1. VNiSi (space group P63/mmc): DFT (PBEsol) min. optical phonon freq. at Γ (imag. as negative) 32.52 cm⁻¹
2. orthorhombic GaSrBO4 (space group Pnma, orthorhombic): TASK electron effective mass m* 0.47 mₑ
3. monoclinic AlHg2CuSe4 (space group Cm, monoclinic), +1% [001] uniaxial strain: DFT (PBEsol) volume per atom 25.0 Å³/atom
4. rhombohedral LuKTe2 (space group R-3m, rhombohedral): r2SCAN meta-GGA bulk modulus B_0 32 GPa
5. tetragonal Pt2FeMn3 (space group P4/mmm, tetragonal): DFT (PBEsol) formation enthalpy -0.10 eV/atom
6. triclinic HgAg2GeSOTe2 (space group P1, triclinic), (001) biaxial strain, ε = -1%: DFT (PBEsol) unit-cell parameter a 5.141 Å, b 5.885 Å, lattice parameter c 6.930 Å, theoretical density 7.162 g/cm^3, average nearest-neighbor distance ⟨d_NN⟩ 2.291 Å, shortest center-to-vertex distance in the Ag coordination polyhedron 2.418 Å
7. rhombohedral WV3S6 (space group R3, rhombohedral), lattice fixed to that of Nb3WS6: r2SCAN meta-GGA net spin moment 0.40 Bohr magnetons per atom
8. orthorhombic ordered Mg3Si0.5Ge1.5 (space group Immm, orthorhombic): DFT (PBEsol) volume per atom 19.6 Å³/atom
9. rhombohedral Ga5Ni2RhRu2 (space group R-3m, rhombohedral): r²SCAN-L N(E) within ~0.2 eV of E_F 0.417 states/eV per atom
10. trigonal Al5InP2As4 (space group P3m1, trigonal), under 1.5 GPa: MS1 computed bandgap 0.99 eV
11. KTlCl4 (space group I41/a), +1.5% biaxial strain in the (100) plane: evGW@r²SCAN computed bandgap 6.07 eV
12. orthorhombic ordered MgS0.2Se0.8 (space group Immm, orthorhombic): HSE12 (remark: doubtful) electron effective mass m* 0.29 mₑ
13. tetragonal CoCs2F5 (space group P4/mmm, tetragonal): DFT-LDA (remark: doubtful: it includes the strain energy of another functional's geometry) formation enthalpy -2.63 eV/atom
14. monoclinic Ga2In3As2Sb3 (space group C2, monoclinic): evGW0@r²SCAN computed minimum vertical band gap 0.546 eV
15. orthorhombic RhIrV2 (space group Cmmm, orthorhombic), sheared by +5.4% between the [100] and [001] axes: DFT (PBEsol) N(E) within ~0.2 eV of E_F 0.773 states/eV per atom, E(ε) − E(0) 9.577 meV per atom, tangential stress 4.333 GPa
16. orthorhombic AgPd4Mo (space group Pmmm, orthorhombic), (010) biaxial strain, ε = +1.2%: optPBE-vdW volume per atom 15.9 Å³/atom